an O vacancy near the interface of m-ZrO$_2$(001) on a-SiO$_2$ (site with 1 Si and 1 Zr neighbors in amorphous SiO$_2$, 0.6 Å away from interface 1) was studied in TASK (remark: one site in one model; shallow levels aren't counted), where its stable charge state with the Fermi level at the VBM of monoclinic ZrO$_2$ equals 2 e and its lowest-formation-energy charge state for E$_F$ at the conduction band edge of m-ZrO$_2$ equals -1 e.